Crystal, System, Theory, Remark, C_Q (e²qQ/h) of ⁷¹Ga [MHz], η (EFG)
InGaZnO4 quenched into the amorphous state at 3 K ps⁻¹, "Ga atom (neighbours O at 1.84, 1.85, 1.88 and 1.89 Å; nearest metal Zn at 2.98 Å; 3.36 Å from the defect) at interstitial H (charge +1; as a hydroxyl; nearest metals Zn at 2.3 Å, In at 2.7 Å, In at 2.7 Å, In at 2.8 Å and Zn at 3.0 Å)", LAK on r²SCAN geometries, such values missed their lab check; a learned potential made the glass, -19.1, 0.49